Compound	System	Theory	Remark	Result
cyclo[CCHCHCHCH](ads) on Ru(10-15)	-	rev-vdW-DF2	this method missed its lab check	formation energy (against CH4(g) and H2(g)) 3.63 eV
chlorine interstitial in a-Ga2O3	site optimized at q = -1 to chloride, Cl bound to Ga neighbors at 2.36 Å, 2.46 Å and 2.59 Å, ε_F at the CBM, Cl chemical potential from ½Cl2	HSE06 (relaxed in HSE06)	a learned potential made the glass; not checked against measurements; one site in one model	formation energy (charge -1) -1.32 eV
O interstitial in amorphous In-Ga-Zn-O (In:Ga:Zn = 4:2:3)	site whose q = 0 relaxed structure is a peroxide, In–O distances 2.11 and 2.29 Å to one O and 2.17 and 2.21 Å to its partner, n-type limit with E_F at the CBM, ½O2 reservoir	HISS	a learned potential made the glass; not checked against measurements, and a related check on crystals missed; a single hole may be bound too weakly; one site in one model	formation energy (charge -1) 0.22 eV
CHOH adsorbed on Mo(110) with an Cl precoverage of 5.3 nm⁻²	slab area 1.12 × 10⁻¹⁴ cm² per cell	r2SCAN+rVV10//rev-vdW-DF2	the same calculation in rev-vdW-DF2 missed its lab check on clean surfaces	formation energy (against CH4(g), H2O(g) and H2(g)) 1.47 eV
Cl on O's site in amorphous In-Ga oxide (In:Ga = 3:1)	at an O site originally bonded to Ga at 1.81 Å, Ga at 1.99 Å, In at 2.10 Å, Fermi level at the conduction band minimum, against ½Cl2 and ½O2	DD-PBE0	a learned potential made the glass; not checked against measurements; one site in one model; the ion has left its site, so it's more like an interstitial near a neutral vacancy	formation energy (charge -1) 2.83 eV
RhH(PF3)3/RhAl(110) with mixed Al/Rh termination	-	rev-vdW-DF2	this method missed its lab check; some starts fell apart, so it may be short-lived	formation energy (against Rh(s), HF(g), PH3(g) and H2(g)) -8.05 eV
CCHCCHC on the (0001) surface of cobalt	-	rev-vdW-DF2	this method missed its lab check	formation energy (against CH4(g) and H2(g)) 6.14 eV
H interstitial in amorphous In-Ga-Zn-O (In:Ga:Zn = 1:4:1)	site-averaged, E_F at the CBM, relative to ½H2	DD-PBE0	a learned potential made the glass; not checked against measurements	formation energy (charge +1) 0.17 eV; formation energy (charge -1, counting only the hydride at -1) 0.36 eV
C_i near the SiO2/4H-SiC interface, polar (0001) and (000-1) faces	0.9 Å into the amorphous SiO2 from interface 1, the Si face, (0001), of 4H-SiC against SiO2, bonded to 1 C + 1 O + 1 Si at charge +2, bonded to 1 C + 2 Si at charge -2, Fermi level at the VBM of 4H-SiC, against graphite	HSE06 hybrid DFT	one site in one model; not checked against measurements	formation energy (charge +1) 0.01 eV
an interstitial N2 molecule in amorphous Ga-Zn oxide (Ga:Zn = 2:1)	at a site beside a void where it rests at charge 0 as an N2 molecule, with N bonded to no metal, and N bonded to Zn at 2.34 Å, Fermi level at the conduction band minimum, against N2 gas	DD-PBE0	a learned potential made the glass; not checked against measurements; without dispersion; one site in one model	formation energy (charge 0) 0.86 eV
oxygen interstitial in a-InGaZnO4	Fermi level at the CBM, chemical potential set by ½O2, site forming a peroxide-type O–O dimer in the 0 charge state, one atom with bond lengths of 1.94 Å to Zn and 2.19 Å to In, the other 2.16, 2.20 and 2.30 Å to In	HISS	a learned potential made the glass; not checked against measurements, and a related check on crystals missed; one site in one model	formation energy (charge 0) 0.68 eV; formation energy (charge -2) -1.57 eV
Al(CH3CH(CH2)CH3)3Cl on Al/Sc-terminated Al3Sc(111)	-	optB88-vdW//rev-vdW-DF2	the same calculation in rev-vdW-DF2 missed its lab check	formation energy (against Al(s), CH4(g), HCl(g) and H2(g)) 4.38 eV
Rh(cyclo[CH2CHCHCHCHCH])(EtCp) adsorbed on Rh(111)	-	RPBE//rev-vdW-DF2	the same calculation in rev-vdW-DF2 missed its lab check	formation energy (against Rh(s), CH4(g) and H2(g)) 15.45 eV
CH3N(C)CH2CHCH2 on the (111) surface of nickel	-	optB88-vdW//rev-vdW-DF2	the same calculation in rev-vdW-DF2 missed its lab check	formation energy (against CH4(g), NH3(g) and H2(g)) 4.39 eV
CH3C(CH)NCHCH adsorbed on the (010) surface of NiSi with mixed Ni/Si termination (lattice parameters b < a < c)	-	rev-vdW-DF2	this method missed its lab check	formation energy (against CH4(g), NH3(g) and H2(g)) 4.38 eV
BBB adsorbed on Al-terminated γ-TiAl(110)	-	optB88-vdW//rev-vdW-DF2	the same calculation in rev-vdW-DF2 missed its lab check	formation energy (against BH3(g) and H2(g)) -2.64 eV